Calculations on NaSiB3 [R-3m] with r2SCAN yield an E_form of -0.15 eV/atom.

Calculations on a (111)-oriented IrThSb3 surface [Pbcm] with r2SCAN yield a workfunction of 3.96 eV.

With r2SCAN, we obtain for Zr4N5 [I4/m] a density of 6.15 g/cm3, an energy relative to competing phases of 56 meV/atom, a cohesive energy of 6.98 eV/atom and an electronic DOS g(E_F) of 0.19 per eV per atom.

Calculations on rock-salt MgS [Fm-3m] (wavelength: 193) with HSE06 with independent particles, at long wavelengths yield a n(0) (HSE06, IPA) of 2.22 and a HSE06 independent-particle birefringence in the long-wavelength limit of 0.000. Experimentally, MgS (Fm-3m) has a refractive index of 2.27 (halite structure, at 589 nm).

With r2SCAN with the gap of HSE06, with independent particles, we obtain for Ag7Y2O2Br7Cl2 [P4/nmm] a thin-film extinction coefficient (k) at λ = 193 nm of 1.32 and an index of refraction of the film at 193 nm of 1.94.

With r2SCAN+rVV10, we obtain for ordered Ba2.5Sr0.5TeO6 [I4_1/a] a bulk modulus K of 94 GPa.

Calculations on V3AlKO8 [Cm] with r2SCAN+U yield a shear elastic modulus of 66 GPa and a Young's modulus (Y) of 175 GPa.

With r2SCAN, we obtain for ZrNb5C5 [C2/m] a cell volume per atom of 12.4 Å³ per atom.

With r2SCAN, we obtain for Sn2LiN3 [Cmc2_1] a theoretical Kane parameter E_p for the transition across the lowest direct bandgap of 4.19 eV and a theoretical absorption onset relative to the band gap of 0.05 eV.

Calculations on CoAsTe [Pbca] with r2SCAN+rVV10 yield a cell volume per atom of 18.0 Å³ per atom.

With r2SCAN with the gap of HSE06, with independent particles, we obtain for Mg2SiTe4 [I-4] a thin-film extinction coefficient (k) at λ = 248 nm of 1.65 and an index of refraction of the film at 248 nm of 2.91.

Calculations on SnAl2ZnP4 [I-4] with HSE06+D3 yield an E_form of -0.46 eV/atom.